DFT results

Compound  Space group  System  Theory  Remark  Result
beta′-Mg9Si5  -  at T = 600 K  r2SCAN  -  lattice thermal conductivity (a) 1.5 W/(m K); lattice thermal conductivity (b) 1.5 W/(m K); lattice thermal conductivity (c) 1.5 W/(m K)
rhombohedral RhNiF6  R-3, #148  at T = 300 K  r2SCAN+U  -  lattice thermal conductivity within one 100 nm grain (a) 6.5 W/(m K); lattice thermal conductivity within one 100 nm grain (b) 6.5 W/(m K); lattice thermal conductivity within one 100 nm grain (c) 9.0 W/(m K)
monoclinic TeSeO  P2_1/m, #11  -  HSE06 + spin-orbit coupling  -  undoped Seebeck coefficient (900 K) -640 μV/K
monoclinic ZrPN3  C2/c, #15  at T = 600 K  r2SCAN  -  median free path (heat carriers) 17 nm; median speed (heat carriers) 4.3 km/s; median lifetime (heat carriers) 3.8 ps
cubic Zn3Zr3N  Fd-3m, #227  -  r2SCAN  -  resistivity rise at 300 K 0.38 % per K; resistivity at 77 K 17 μΩ cm; resistivity of 8nm wire along best of three axes at 300 K 160 μΩ cm; current weighted mean free path at 300 K 3.0 nm; Drude lifetime at 300 K 10 fs; electronic thermal conductivity by Wiedemann Franz at 300 K 5.9 W/(m K)
monoclinic InNaSi2O6  C2/c, #15  at T = 600 K  r2SCAN  -  median free path (heat carriers) 3.4 nm; median speed (heat carriers) 3.2 km/s; median lifetime (heat carriers) 1.2 ps
triclinic Ti2VO7P  P1, #1  -  r2SCAN+U and HSE06  signs depend on the cell's orientation  piezoelectric strain coefficient (d31) 2.8 pC/N; piezoelectric strain coefficient (d32) -2.5 pC/N; piezoelectric strain coefficient (d33) 2.7 pC/N; piezoelectric strain coefficient (d34) 1.6 pC/N; piezoelectric strain coefficient (d35) -8.6 pC/N; piezoelectric strain coefficient (d36) -4.4 pC/N
hexagonal indium manganite  P6_3cm, #185  -  r2SCAN+U  -  rms displacement along one axis at 298 K (Mn) 0.069 Å; rms displacement along one axis at 298 K (In) 0.068 Å; rms displacement along one axis at 298 K (O) 0.077 Å